CdTe(001) slab (Pnma, #62), 7.7 Å thick film / LDA (remark: doubtful: it includes the strain energy of another functional's geometry) / specific surface energy: 0.14 J/m^2
PdTl<sub>2</sub>Br<sub>2</sub>Cl<sub>4</sub>(100) slab (I4/mmm, #139), 10.4 Å thick film / r²SCAN / specific surface energy: 0.12 J/m^2
Co<sub>4</sub>PdNi<sub>3</sub>(010) slab (C2/m, #12), 6.3 Å thick film / r²SCAN / specific surface energy: 2.25 J/m^2
ordered K<sub>0.5</sub>Na<sub>0.5</sub>C(010) slab (Pnma, #62), 5.4 Å thick film / HSE06 / specific surface energy: 0.37 J/m^2
VPt<sub>4</sub>(110) slab (I4/m, #87), 8.7 Å thick film / r²SCAN+SOC (remark: doubtful: it includes the strain energy of another functional's geometry) / specific surface energy: 2.33 J/m^2
SrNi<sub>4</sub>Ga<sub>2</sub>(101) slab (I4/mcm, #140), 13.1 Å thick film / MS0 (remark: doubtful: it includes the strain energy of another functional's geometry) / specific surface energy: 1.30 J/m^2
LaYInGa(110) slab (F-43m, #216), 5.3 Å thick film / HSE06 (remark: doubtful: it includes the strain energy of another functional's geometry) / specific surface energy: 0.90 J/m^2
Ge<sub>9</sub>C(010) slab (Cm, #8), 5.8 Å thick film / PET-OMAD-S (machine-learned potential) / specific surface energy: 0.95 J/m^2
wurtzite-derived CdGeN<sub>2</sub>(010) slab, 6.9 Å thick film / HSEsol+SOC (remark: doubtful: it includes the strain energy of another functional's geometry) / specific surface energy: 1.67 J/m^2
MgCo<sub>3</sub>Al<sub>2</sub>(110) slab (P4/mmm, #123), 4.0 Å thick film / PBEsol+SOC / specific surface energy: 1.96 J/m^2
Rh<sub>2</sub>NiIn<sub>3</sub>(10-10) slab (P-3m1, #164), 11.6 Å thick film / WC (remark: doubtful: it includes the strain energy of another functional's geometry) / specific surface energy: 1.45 J/m^2
Ruddlesden-Popper Sr<sub>3</sub>Fe<sub>2</sub>O<sub>6</sub>(101) slab (I4/mmm, #139), 11.2 Å thick film / MS-PBEl (remark: not the ground state; doubtful: it includes the strain energy of another functional's geometry) / specific surface energy: 0.65 J/m^2
Co4PtAl5 (P4/mmm), (110) surface, 4.0 Å film / optB86b-vdW+SOC (remark: doubtful: it includes the strain energy of another functional's geometry) / specific surface energy: 2.35 J/m^2
Y<sub>3</sub>Sb<sub>2</sub>S(11-20) slab (P-3m1, #164), 12.5 Å thick film / LDA (remark: doubtful: it includes the strain energy of another functional's geometry) / specific surface energy: 1.16 J/m^2
ordered CdSe<sub>0.8</sub>Te<sub>0.2</sub>(100) slab (I-4, #82), 14.6 Å thick film / GAM (remark: doubtful: it includes the strain energy of another functional's geometry) / specific surface energy: 0.52 J/m^2
LiCrSe<sub>2</sub>(10-10) slab (P-3m1, #164), 9.5 Å thick film / HSE06 / specific surface energy: 0.69 J/m^2